{"formula": "Ag3AlLa2", "sg": "Fmmm, #69", "xc": "PET-OMat-S (machine-learned potential)", "formation energy from the elements [eV atom⁻¹]": -0.34}
{"formula": "Cu2CrGeSe4", "sg": "Pmn21", "xc": "MACE-MPA-0 (machine-learned potential)", "bulk modulus B_0 [GPa]": 56}
{"formula": "CuHfSn", "sg": "P63mc, #186", "xc": "OFR2", "remark": "doubtful: it includes the strain energy of another functional's geometry", "formation energy from the elements [eV atom⁻¹]": -0.29}
{"formula": "Mo2Si4TaTi", "sg": "Pmm2, #25", "case": "+1.2% isotropic strain within the (100) plane", "xc": "HSE06 hybrid DFT", "remark": "doubtful", "average DOS within approximately ±0.2 eV of the Fermi level [states/eV per atom]": 0.265}
{"formula": "Al5Rh2Ti", "sg": "Cm, #8", "xc": "optB88-vdW", "average DOS within approximately ±0.2 eV of the Fermi level [states/eV per atom]": 0.526}
{"formula": "Ba4AsS3", "sg": "Pm-3m", "xc": "PET-MAD-S 1.6 (machine-learned potential)", "min. optical phonon freq. at Γ (imag. as negative) [cm-1]": 63.60}
{"formula": "AsIn7P2Sb4", "sg": "R3m, #160", "xc": "PET-OMAD-S (machine-learned potential)", "formation energy from the elements [eV atom⁻¹]": -0.09}
{"formula": "TiNb9", "sg": "P4/mmm", "xc": "DFT (PBEsol)", "average DOS within approximately ±0.2 eV of the Fermi level [states/eV per atom]": 1.612}
{"formula": "AlCo3MoV3", "sg": "P-6m2, #187", "xc": "DFT (PBEsol)", "average DOS within approximately ±0.2 eV of the Fermi level [states/eV per atom]": 1.091}
{"formula": "Ir7Ni3", "sg": "C2/m", "case": "+1.5% biaxial strain in the (001) plane", "xc": "DFT (PBEsol)", "average DOS within approximately ±0.2 eV of the Fermi level [states/eV per atom]": 1.590, "degree of spin polarisation around E_F [%]": 1.99, "maximum local spin moment [μ_B]": 0.289, "E(ε) − E(0) [meV atom⁻¹]": 10.10, "average in-plane stress (σ_xx + σ_yy)/2 (tensile > 0) [GPa]": 8.336}
{"formula": "Al2Ir2La", "sg": "I4/mmm, #139", "xc": "SCAN", "computed bandgap [eV]": 0.00}
{"formula": "MoRh2TaTi2", "sg": "P4mm, #99", "xc": "HSE12s", "bulk modulus B_0 [GPa]": 183}